DFT results

| formula | space group | case | theory | remark | result | measured |
|---|---|---|---|---|---|---|
| zinc-blende AlAs(110) surface | - | 6.0 Å film | DFT (PBEsol) | - | ionization energy 5.39 eV | AlAs (F-43m): ionisation energy = 6 eV |
| NbW | Pm-3m | - | PET-MAD-S 1.6 (machine-learned potential) | - | bulk modulus 163 GPa | - |
| ordered Zr0.5Ti0.5Si(010) surface | Pmc2_1, no. 26 | 5.1 Å film | DFT (PBE) | doubtful: it includes the strain energy of another functional's geometry | surface energy 2.24 J/m² | - |
| orthorhombic MgSiN2(010) surface | - | 12.9 Å film | DFT (PBEsol) | - | electron affinity 2.52 eV | - |